Within r2SCAN+rVV10, Lu2SnO5 (Cmcm) is found to have a calculated density of 7.77 g cm⁻³, a decomposition energy ΔEd (compound minus competing phases) of 73 meV per atom and a cohesive energy per atom of 6.49 eV atom⁻¹.